DFT results

At the DFT (r2SCAN) level, tetragonal Al4PAs3 [P-4m2] (remark: without LO-TO splitting) shows an ω_max(Γ) of 438 cm^-1.